Q: What does DFT (r2SCAN) give for a neutral vacancy on the Se sublattice in ordered PbSe0.25Te0.75 (C2/m) (supercell of 48 atoms)?
A: The average outward displacement of the defect's nearest neighbors is -0.117 Å and the max. displacement of host atoms is 0.386 Å.

Task: estimate the DFT (LDA) result for a neutral vacancy on the Ag sublattice (3-fold site) in Ag5Pb2O6 (P-31m) (26-atom host supercell, chemical potentials taken from the elemental phases) (remark: doubtful: it includes the strain energy of another functional's geometry).
Answer: E_form 0.68 eV

Task: estimate the r2SCAN+D3(BJ) result for Zr4AuIn3(110) (P4/mmm) (film 8.8 angstroms in thickness).
Answer: density of states within about 0.2 eV of the Fermi energy 0.939 states/eV per atom

Q: What does r2SCAN+rVV10 give for CsCN4O2 (P-1)?
A: The calculated VBM–CBM gap is 1.63 eV.

Q: What does DFT (r2SCAN) give for Ga5Al2N5P2 (Cm)?
A: The reciprocal of the direction-averaged inverse hole effective mass is 0.430 m_0.

Task: estimate the r2SCAN+D3(BJ)-ATM result for the (100) surface of ZrTaN3 (Pnma) (11.4 Å film).
Answer: specific surface energy 1.46 J m-2

Task: estimate the BEEF-vdW result for vanadium replacing In (site 2 of 2) in super-Cmcm InSb (sublattice concentration 1/12).
Answer: density of states within about 0.4 eV of the Fermi energy 0.413 states/eV per atom, electron spin polarization in an energy window around E_F 13.49 %, M_tot per cell 2.675 Bohr magnetons and maximum atom-resolved spin moment 2.426 Bohr magnetons

Q: What does DFT (PBEsol) give for GdBiO4 (P2_1/c)?
A: The cell volume per atom is 13.6 Å³ per atom.